AlZr4S8 (F-43m) by r²SCAN+rVV10 -> net magnetic moment 0.00 μB per atom